First-principles data

rhombohedral ordered In0.2Al0.8As0.8Sb0.2(11-20) surface (R3m), slab thickness = 8.3 Å by HISS → ionization potential (IP) 5.79 eV
monoclinic ordered WSe0.5Te1.5 (Cm), 2D form, number of layers: 4 by HSEsol (remark: doubtful) → ionization potential (IP) 4.25 eV
trigonal ordered In0.75Ga0.25P0.25As0.75(11-20) surface (P3m1), slab thickness = 4.2 Å by PBEsol+D3(BJ) → ionization potential (IP) 5.36 eV
orthorhombic SrScAgSSe2(110) surface (Cmcm), slab thickness = 11.5 Å by LDA → ionization potential (IP) 5.14 eV
rock-salt strontium sulphide(110) surface (Fm-3m), slab thickness = 4.2 Å by HISS → ionization potential (IP) 5.58 eV
monoclinic ordered GeS0.5Te0.5(110) surface (P21/m), slab thickness = 6.6 Å by HSEsol+SOC → ionization potential (IP) 5.43 eV
KCuTe (P-6m2), (11-20) surface, 6.6 Å film by HISS → ionization potential (IP) 4.88 eV
triclinic BiSb2GaTe6 (P1), 2D form, number of layers: 2 by HSE12s (remark: doubtful: this k-mesh is coarse for a metal) → ionization potential (IP) 5.40 eV